{"compound": "ordered Sc₀.₂Ga₀.₄Al₀.₄N", "space_group": "R3m, rhombohedral", "system": "+1% biaxial strain in the (0001) plane", "method": "PBEsol", "lowest zone-center optical phonon frequency (negative if imaginary) [cm-1]": 67.21}